Calculated properties

Task: estimate the r2SCAN+rVV10//rev-vdW-DF2 result for the reaction Co(iPr-dad)2* → Co(CH3CH(CH3)NCHCNCH(CH3)CH3)(iPr-dad)* + H* on Si-terminated CoSi2(111) precovered with 6.1 Co per nm² (1.49 nm² cell, iPr-dad: 1,4-diisopropyl-1,4-diazabutadiene) (remark: the same calculation in rev-vdW-DF2 missed its lab check on clean surfaces' barriers; may include the slab's own magnetism; it binds differently on the clean surface).
Answer: ΔE_a,app (covered − clean), with gas-phase reference states -2.44 eV

Task: estimate the optB86b-vdW on r2SCAN geometries result for vacancy-mediated migration of Hf in niobium carbide (NbC) [Fm3̄m] (substitutional on the Nb site, paired with V_Nb) (remark: the same calculation in r2SCAN missed its lab check).
Answer: activation energy of diffusion at a fixed vacancy concentration 5.30 eV

Q: What does DFT (r2SCAN) give for Sb_P at the In core of the 90° Shockley partial dislocation in indium phosphide (InP) [F4̄3m] (Burgers vector 1/6⟨112⟩, line along ⟨110⟩, glide plane (111), core structure: glide set, with the double-period reconstruction, one defect per 16.7 Å of line)?
A: The Sb nearest-neighbour distance at the dislocation core (q = +2) is 2.80 Å, the Löwdin atomic charge of Sb at the dislocation core (defect charge state +2) is -0.03 e, the distance r from the core center, most stable site, charge state +2 is 0.3 Å and the excess Voronoi cell volume in the defect-free core at its preferred segregation site (charge state +2) is 0.6 %.

Task: estimate the ωB97M-V/C-PCM//B3LYP-D4 result for the aqueous cleavage of the In-O bond of In(OH)2(H2O)-OZn(OH)(H2O)2 (a cluster model of an oxide of In, Ga, Zn or Sn, such as IGZO or ITO) by HF2⁻ (3 further explicit waters, etchant at 1 mol/L, a path on which the metal first binds the new group) (remark: this method missed its lab check; the metal has fewer neighbors than in many solids, so may react far more easily than its film; the metal may hold too few waters; ωB97M-V's barriers on metals are below measured ones; forms with a further bridge, which can be much lower, were left out).
Answer: log10 of the pseudo-first-order Eyring rate constant per bond in s⁻¹ at 25 °C and 1 mol/L etchant 6.1

Q: What does HSE06 on r2SCAN geometries give for an H on metal at an O vacancy holding two H (charge +2) in amorphous In-Ga-O with In:Ga = 1:5 (remark: such values missed their lab check, which had only other elements; a learned potential made the glass; some sites include a lasting rearrangement of the glass)?
A: The unsigned quadrupolar coupling C_Q of the ²H nucleus, average of 9 sites is 0.070 MHz, the minimum magnitude of the ²H quadrupolar coupling constant C_Q over 9 sites is 0.041 MHz, the highest absolute value of C_Q(²H) across 9 sites is 0.083 MHz and the ²H C_Q magnitude std. dev. (1σ, 9 sites) is 0.013 MHz.

Task: estimate the hybrid DFT (HSE06) result for wurtzite ZnS alloyed with Mg at 25% of the cation sites (fully relaxed Zn₃₆Mg₁₂S₄₈ supercell, one special quasi-random structure) (remark: this method missed its lab check).
Answer: calculated VBM–CBM gap (counting any defect levels) 3.61 eV

Q: What does rev-vdW-DF2 give for the H-transfer step from adsorbed Pt(CH₂CHCH₂)₂ to the Pt(111) surface, Pt(CH₂CHCH₂)₂* → Pt(CH₂CHCH₂)(CH₂CHCH)* + H*?
A: The C-H bond length in the transition state (breaking bond) is 1.50 Å, the rigid-slab imaginary frequency at the first-order saddle point, given as a positive number is 752 cm⁻¹, the transition-state net Bader charge of the adsorbate is 0.25 e and the zero-point energy correction to the forward activation energy is -0.14 eV.

Q: What does DFT (PBEsol) give for a perovskite-type BaTiO₃/BaSnO₃ superlattice with (001) interfaces (2/2 superlattice, fully relaxed, space group Amm2) (remark: not checked against measurements; its symmetry isn't settled; a negative frequency is imaginary)?
A: The lowest optical phonon frequency ω(Γ) for the 40-atom cell with no LO-TO correction is -20 cm⁻¹ and the highest Γ-point optical phonon frequency (40-atom cell, without LO-TO splitting) is 764 cm⁻¹.